DFT results

With r2SCAN+rVV10 with independent particles and HSE06's gap, we obtain for KAuI3 (potassium gold iodide) (C2/m) (remark: on HSE06's gap) a limiting solar efficiency of a film 30 nm thick of 19.9 % and an absorption coefficient at 589 nm of 41.01 per μm.